Computed values

crystal & space group & system & theory & remark & net unpaired spin inside the atomic Voronoi polyhedron [electrons] \\
\hline
4H-SiC & P6_3mc & missing silicon atom next to an interstitial hydrogen atom, 4H polytype, charge 0, spin 3/2, on the hexagonal site of Si, about C3v symmetry, nucleus: Si with 4 C at 1.84 to 1.89 Å, 1.84 Å from the atom with the most spin, mean of 6 alike & PBEsol on HSE06 geometries & a state with opposed spins is lower; not HSE06's ground state & 0.015 \\
diamond cubic Si & - & aluminum on a lattice site next to sulfur on a lattice site, charge 0, spin 1/2, about Cs symmetry, nucleus: Si with 3 Si at 2.32 Å, with the most spin & PBEsol on HSE06 geometries & - & 0.244 \\